Simulation summary

* Si(111) surface with each topmost Si atom bonded to one F atom, etch step (*Si)3SiF + H2O(g) → (*Si)2SiF(OH) + *SiH (H2O breaking the Si-Si back bond), supercell cross-section 1.15 nm²: r2SCAN+rVV10 change in the cell's outward dipole (at the transition state, from the surface before the step) 0.36 e Å, Hirshfeld charge of the reacting O atom (at the transition state) -0.15 e, Hirshfeld charge of the reacting H atom (at the transition state) 0.04 e, change in the cell's outward dipole (with the products adsorbed, from the surface before the step) 0.26 e Å
* gas-phase dissociative ionization e⁻ + Mo(CO)(CNMe) → Mo(CNMe) + CO⁺ + 2 e⁻, CNMe: methyl isocyanide: r2SCAN-D4//ωB97X-D3(BJ) (remark: not checked against measurements; a ground state's spin is unsure) thermochemical threshold energy at 0 K 15.56 eV
* a-HfO2 (6.7 OH/nm²), reaction OH* + AcOH → OAc* + H2O (AcOH = acetic acid), simulation cell cross-section 1.19 nm²: optB88-vdW//r2SCAN+rVV10 (remark: not checked against measurements; one patch of a glass that a learned potential made) reaction energy (from the separated reactants to the adsorbed products) -1.09 eV, reaction energy (from the separated reactants to the separated products) -0.63 eV, desorption energy of the gaseous product 0.46 eV
* tungsten disilicide in I4/mmm, #139, Ta_Si center: PBEsol on r2SCAN geometries (remark: not checked against measurements; may not be converged with the cell's size) solution energy (against bulk Ta and bulk Si) 2.79 eV
* fluorinated wurtzite ZnO(10-10), with 11.9 F per nm², surface Zn atom (bonded to 3 O and F, and to O of the adsorbate; 2.5 Å below the adsorbate-free surface's top heavy atom) beside reacted HCOOH (split into CHO2 (on Zn) and H (on O)), coverage 0.75 per nm²: r2SCAN ΔSCF on r2SCAN+rVV10 geometries (remark: its lab check passed, but had no case like this; the surface is metastable, as it has a lower form; its calibration, in a metal, may not carry over; other products may be lower) core-level Zn 2p3/2 binding energy (from the vacuum level of the adsorbate-free surface, calibrated to one measured line) 1028.40 eV
* a-InGaZnO4 (6.9 OH/nm²), C atom (bonded to 3 H and Al; C-Al 1.97 Å) of intact adsorbed AlMe2Cl, coverage = 0.86/nm2: HSE06 ΔSCF on r2SCAN+rVV10 geometries (remark: its lab check passed, but had no case like this; one small patch, and a learned potential made the glass; the surface is metastable, as it has a lower form; a bond of the surface opens) core-level C 1s binding energy (from the vacuum level of the adsorbate-free surface, calibrated to one measured line) 288.41 eV
* (3-aminopropyl)triethoxysilane adsorbed on TiN(111), with a full layer of O in the places of the next N, and H on one O in three, coverage 0.62 per nm², intact: vdW-DF2 (remark: not checked against measurements; an idealized termination; at best metastable, as a reacted form is lower in r2SCAN+rVV10) adsorption energy (negative if bound) -1.63 eV
* H2O(ad) + O(ad) → 2 OH(ad) on (211)-oriented Rh: RPBE//rev-vdW-DF2 (remark: not checked against measurements) reaction energy (each species adsorbed separately) -0.54 eV
* perovskite CaTiO3 with 2 Y for Ca and 2 Al for Ti in 8 formula units, one quasi-random cell, stress-free, space group P1, pseudocubic axes a ≤ b ≤ c: DFT-PBEsol (remark: not checked against measurements; the perovskite cell's tilts and polarity may come from its cation order; the cell is polar, so this may be a frozen ferroelectric's response; includes local shifts around the defects) ionic polarization from formal charges 9.4 μC/cm²
* amorphous oxide with a metal composition of In:Ga:Zn = 1:1:2, O atom (bonded to 3 In; to 3 In and 1 Zn without the defect; 3.25 Å from the defect) at interstitial H (charge +1; as a hydroxyl; nearest metals Zn at 2.5 Å, Zn at 2.6 Å, In at 2.7 Å, In at 2.8 Å and Ga at 2.9 Å): DFT (r2SCAN) (remark: such values missed their lab check; a learned potential made the glass; includes a lasting rearrangement of the glass) quadrupole coupling C_Q of ¹⁷O 3.93 MHz, field-gradient asymmetry η 0.86
* gaseous VBr4⁺, cation of: vanadium tetrabromide: ωB97M-V//ωB97X-D3(BJ) ground-state spin multiplicity 1
* the gas-phase reaction CH3CHO → CH3CO + H: CCSD(T)//PBE0-D3(BJ) (remark: not checked against measurements) reaction enthalpy at 298 K 372.4 kJ/mol
* amorphous In-Ga oxide (In:Ga = 1:5), O atom (bonded to 3 Ga at 1.85 to 1.94 Å), defect-free, quenched sample 2: HSE06 on r2SCAN geometries (remark: such values missed their lab check; a learned potential made the glass) quadrupole coupling C_Q of ¹⁷O 6.84 MHz
* amorphous GaZnO_x with Ga/Zn = 2/1 (atomic ratio): DFT (r2SCAN) (remark: a learned potential made the glass) share of linked metal-oxygen polyhedra that share a corner 91 %, share of linked metal-oxygen polyhedra that share an edge 9 %, share of linked metal-oxygen polyhedra that share a face 0 %
* ethylenediamine-promoted Si–O bond hydrolysis of the SiO2 cluster model Si(OSiH3)(OH)2-OSiH3 in water, associative pathway, 3 additional explicit waters, etchant concentration 1 mol/L: ωB97M-V/SMD//B3LYP-D4 (remark: this method missed its lab check) gas-phase electronic part of the Gibbs energy barrier at 25 °C 45.5 kJ/mol, continuum solvation part of the Gibbs energy barrier at 25 °C -7.0 kJ/mol, zero-point part of the Gibbs energy barrier at 25 °C 4.4 kJ/mol, thermal enthalpy part of the Gibbs energy barrier at 25 °C -5.9 kJ/mol, entropic (-TΔS) part of the Gibbs energy barrier at 25 °C 16.0 kJ/mol
* gas-phase dissociative ionization e⁻ + AlCpCl → AlCl⁺ + Cp + 2 e⁻: PBE0-D3(BJ)//ωB97X-D3(BJ) (remark: not checked against measurements) thermochemical threshold energy at 0 K 10.88 eV